Simulation summary

According to DFT (r2SCAN), ZrReSi (P-62m) has a mass density of 10.57 g/cm^3, a formation energy with respect to competing phases of -155 meV atom⁻¹, a cohesive energy of 6.74 eV/atom and a Fermi-level density of states of 0.24 per eV per atom.

At the DFT (r2SCAN) level, the (100) face of Th$_3$O$_4$NF (Imm2) shows an ionisation energy IE at the slab's level of DFT of 4.09 eV and an electron affinity calculated with the slab's functional of 0.33 eV.

According to DFT (r2SCAN), Tb$_2$LuPt (Pnma) (remark: 4f moments left out; the magnetic order is undecided) has a maximum on-site magnetic moment of 0.15 μB, a μ_0M_s of 0.11 T and a magnitude of the spin polarization at the Fermi level of 21 %.

At the r²SCAN+rVV10 level, hexagonal ZnTiO$_3$ shows a net magnetic moment μ of 0.00 μB/atom.

At the r²SCAN+rVV10 level, the (010) face of K$_4$Li$_2$BiSb (Amm2) shows an electron affinity at the semilocal level of 1.26 eV and a semilocal ionization energy of 2.50 eV.

According to VASP (PBEsol), silicon-doped GaSb with a dopant concentration of 10^17.6 cm⁻³, annealed at 450 °C after growth at 625 °C, an anion share of 0.5 and a hydrogen partial pressure of 10^−2 bar (remark: in holes, at the solubility limit) has a common logarithm of the doping limit per cubic centimetre of 20.17.

At the r²SCAN+rVV10 level, the (111) face of Sc$_2$OsZn (Fm$\bar{3}$m) (same orientation, cut at a different position) shows a specific surface energy of 1.94 J/m².

At the r²SCAN+rVV10 level, the (100) face of cubic K$_2$SnCl$_6$ (remark: perhaps lowered by a distortion) shows a specific surface energy of 0.26 J/m².

According to DFT (r2SCAN), LuBi$_3$(AsO$_4$)$_4$ (P$\bar{4}$m2) has a net magnetic moment μ of 0.00 μB/atom.

According to our DFT code (r²SCAN), WC/HfO$_2$ (2.8 nm)/SiO$_2$ (0.4 nm) has a threshold voltage of -0.172 V, a log₁₀ J$_g$ of -4.36 A/cm² and an EWF of 4.03 eV.

At the DFT (r2SCAN) level, the (0001) face of Mg$_2$NiSi (P6$_3$/mmc) (NSP calculation) shows a work function Φ of 2.51 eV.

At the r²SCAN+rVV10 level, fluorite-type ScH$_2$ shows a net magnetic moment μ of 0.00 μB/atom.

At the DFT (r2SCAN) level, UAu$_2$Sn (I4/mmm) shows a ΔE$_f$ of -0.44 eV/atom.

At the DFT (r2SCAN) level, NaAlGe2O6 (P21) shows an atomic volume of 17.0 Å3/atom.

At the DFT (r2SCAN) level, HfO2: monoclinic HfO2 with 1 F and 2 H added, and 1 O removed, in charge state +1, structure 4009b1 shows a ΔE vs. initial structure of -0.45 eV.

According to HSE06, with the vacuum from r²SCAN+rVV10, the (010) face of InGaS$_3$ (Cmc2$_1$) has an IP (HSE06, most stable facet) of 7.33 eV and an E$_{vac}$ − E$_C$ (HSE06) of 4.56 eV.

At the DFT (PBE) level, PdAsTe (P2$_1$3) shows a calculated energy gap of 0.00 eV.

At the r²SCAN+rVV10 level, BaPtBe (Cmce) shows a calculated energy gap of 0.00 eV.

According to our DFT code (PBEsol), Si: silicon with 2 B and 1 Pt added, and 1 Si removed, in charge state −2, structure f22f92 has a ΔE vs. initial structure of 0.50 eV.

According to DFT (PBE), the (10-14) surface of Th2CN (R-3m) has a specific surface energy of 0.89 J/m².

According to r²SCAN+rVV10, the (110) face of PaHfTc$_2$ (Fm$\bar{3}$m) has a work function Φ of 4.02 eV.

At the VASP (PBEsol), unrelaxed level, Rh$_3$Ti containing 6% vanadium in place of titanium shows an APB energy on the glide plane of 473 mJ/m², an energy per unit area of an APB on the cross-slip plane of 344 mJ/m² and a lattice parameter change on solute addition of -0.318 %.

At the rev-vdW-DF2 level, TiSeS (P3m1) shows a ΔE$_f$ of -1.27 eV/atom.

According to DFT (r2SCAN), TiW$_2$B$_4$ (P4$_2$/mmc) has a ΔE$_f$ of -0.68 eV/atom.

At the DFT code (r²SCAN) level, WS$_2$:Ta (N_Ta = 10^20.7 cm⁻³, T$_{growth}$ = 400 °C, anion share = 0) (remark: in holes, at the solubility limit) shows a common logarithm of the doping limit per cubic centimetre of 20.19.

According to r²SCAN+U, Sr$_2$FeTiO$_6$ (Fm$\bar{3}$m) has a mass density of 5.31 g/cm^3, a formation energy with respect to competing phases of 36 meV atom⁻¹ and a Fermi-level density of states of 0.13 per eV per atom.

At the DFT (r2SCAN) level, Na$_8$(O$_2$)(PO$_4$)$_2$ (P$\bar{1}$) shows an atomic volume of 13.2 Å3/atom.

At the VASP (PBEsol with hybrid band edges) level, CdTe:Li (N_Li = 10^17 cm⁻³, T$_{growth}$ = 900 °C, anion share = 0) shows a log₁₀ of the hole density in cm⁻³ of 1.567, a log10 of the compensating charge density in e/cm³ of 16.8, a log10 of the solubility limit in cm⁻³ of 21.27 and a supersaturation (μ − μ$_{sat}$) of -0.887 eV.

At the r²SCAN+U level, Na$_2$MnTeO$_6$ (R3) shows a mass density of 4.50 g/cm^3 and a formation energy with respect to competing phases of 8 meV atom⁻¹.

According to DFT (r2SCAN), BiHg$_2$F$_7$ (Cm) has a ΔE$_f$ of -1.96 eV/atom.

At the VASP (RPBE) level, Ir/Re/Ru(0001), 150 °C, 100 Pa (remark: counted from water less hydrogen) shows an energy of O(ads) of 1.52 eV.

At the DFT (LDA) level, Cu$_6$Ga$_4$S$_9$ (Cm) shows a net magnetic moment μ of 0.00 μB/atom.